DFT results

* InAlO3 (space group P63/mmc), +0.5% biaxial strain in the (0001) plane: HSE06@PBE calculated direct gap E_g,dir 4.283 eV
* Zn5SSe4 (space group R3m), +1% biaxial strain in the (0001) plane: r2SCAN CBM effective mass 0.14 m₀
* As₄CaCo₆ (space group P6̄m2): PBE magnetic moment per atom 0.04 μB per atom
* Sc2InN3 (space group P-3m1), -1% uniaxial strain along [0001]: LDA elastic strain energy 1.390 meV/atom, uniaxial stress (tension positive) -3.584 GPa
* Ge₅Si₄Sn (space group I4̄), -0.8% uniaxial strain along [001]: GFN1-xTB (tight binding) calculated energy band gap 0.36 eV
* HfO₆Pb₂Zr (space group P4/mmm): MACE-MPA-0 (machine-learned potential) C44 65.86 GPa
* Al₃As₂P (space group Imm2): PBE (remark: doubtful) CBM effective mass 0.32 m₀
* B₂Co₃Pd (space group Fmm2), -1.5% uniaxial strain along [001]: RPBE magnetic moment per atom 0.53 μB per atom
* Mg₃O₄Zn (space group C2/m), C2/m order with 46% unlike pairs: LDA total energy with respect to the C2/m configuration with 42% unlike-atom pairs -0.999 meV/atom
* MgO₃Zr (space group P4mm): r2SCANh calculated direct gap E_g,dir 3.766 eV
* Ge9Si (space group R3m): LDA unit-cell parameter a 3.958 Å, unit-cell parameter c 48.40 Å, theoretical density 5.173 g/cm³, mean distance to the closest neighbouring atom 2.415 Å, shortest center-to-vertex distance in the Si coordination polyhedron 2.381 Å, longest center-to-vertex distance in the Si coordination polyhedron 2.408 Å
* Sr2MnTl2O6 (space group I4/mmm): r2SCAN highest spin moment of any atom 3.600 μ_B
* Mo4Se5S3 (space group Cm), +1% uniaxial strain along [010]: PET-MAD-S 1.6+D3(BJ) (machine-learned potential) cell volume per atom 19.8 Å3/atom
* Br₈Cs₄FeLi (space group P4/mmm): PBE (remark: doubtful: it includes the strain energy of another functional's geometry) formation enthalpy -1.62 eV per atom
* Al₂AsSb (space group Cm), Cm order with 61% unlike pairs: MACE-MPA-0 (machine-learned potential) formation enthalpy -0.30 eV per atom
* YTlBr4 (space group Cmmm), +2.25% uniaxial strain along [001]: PBEsol one-third of the trace of the high-frequency dielectric tensor 3.833